GGA-PBE gives rhombohedral Co1 Fe2 (R32, no. 155) a density of states within about 0.2 eV of the Fermi energy of 1.393 states/eV per atom.
r²SCAN+rVV10 predicts that trigonal Ga1 Ge2 Sb1 Te5 (P3m1, no. 156) ((0001) plane strained biaxially by +1.5%) (remark: doubtful) has a density of states within about 0.2 eV of the Fermi energy of 0.196 states/eV per atom.
r²SCAN gives tetragonal C2 Nb1 Ti1 (P4/mmm, no. 123) ((001) plane strained biaxially by +3%) a density of states within about 0.2 eV of the Fermi energy of 0.321 states/eV per atom and an average Fermi velocity of 6.626 10⁵ m/s.
GGA-PBEsol predicts that hexagonal La1 Ni5 (P6/mmm, no. 191) (at the lattice parameters of LuNi5) has a density of states within about 0.2 eV of the Fermi energy of 0.987 states/eV per atom, a spin polarization P close to the Fermi level of -18.72 % and a largest atomic spin magnetic moment of 0.278 μ_B.
GGA-PBE predicts that TiMg (Pm-3m) has a density of states within about 0.2 eV of the Fermi energy of 0.852 states/eV per atom, an average Fermi velocity of 2.130 10⁵ m/s and a ΔE relative to the CuPt-type structure of 67.56 meV/atom.
r²SCAN gives cubic Ga3 N4 Sb1 (P-43m, no. 215) a density of states within about 0.2 eV of the Fermi energy of 0.232 states/eV per atom.
r²SCAN+rVV10 predicts that HfAg3 (Pm-3m) (on the lattice of HfRh3) has a density of states within about 0.2 eV of the Fermi energy of 0.999 states/eV per atom and an average Fermi velocity of 3.284 10⁵ m/s.
GGA-PBE predicts that trigonal C1 Hf1 N2 Zr2 (P3m1, no. 156) has a density of states within about 0.2 eV of the Fermi energy of 0.291 states/eV per atom.
rSCAN gives rhombohedral C1 Ge4 Pb1 Si4 (R3m, no. 160) (at 3 gigapascals) a density of states within about 0.2 eV of the Fermi energy of 0.210 states/eV per atom.
TPSS gives 4H-Au (P6_3/mmc, no. 194) (-1.5% [0001] uniaxial strain) (remark: doubtful: the k-mesh, or the interpolation on it, may be too coarse) a density of states within about 0.2 eV of the Fermi energy of 0.290 states/eV per atom.
GGA-PBE gives orthorhombic Nb1 Si4 Ti1 (F222, no. 22) ((001) plane strained biaxially by -1.5%) a density of states within about 0.2 eV of the Fermi energy of 0.261 states/eV per atom.
GGA-PBE predicts that Sr2RuNbO6 (I4/m) (+1.6% biaxial strain in the (001) plane) has a density of states within about 0.2 eV of the Fermi energy of 0.337 states/eV per atom, a spin polarization P close to the Fermi level of -74.95 % and a largest atomic spin magnetic moment of 0.718 μ_B.
r²SCAN predicts that 1T-TiSe2 ((0001) plane strained biaxially by -1%) has a density of states within about 0.2 eV of the Fermi energy of 0.255 states/eV per atom and an average Fermi velocity of 4.204 10⁵ m/s.
RPBE predicts that tetragonal As4 Cd1 Cu3 Mg2 (P-42m, no. 111) (at the lattice parameters of Cu3Mg2CdP4) has a density of states within about 0.2 eV of the Fermi energy of 0.456 states/eV per atom.
GGA-PBE gives hexagonal Pb1 Pt1 (P6_3/mmc, no. 194) a density of states within about 0.2 eV of the Fermi energy of 0.524 states/eV per atom and an average Fermi velocity of 7.435 10⁵ m/s.
LAK predicts that trigonal F2 N1 Na4 P1 (P3m1, no. 156) (at 9 gigapascals) has a density of states within about 0.2 eV of the Fermi energy of 0.143 states/eV per atom.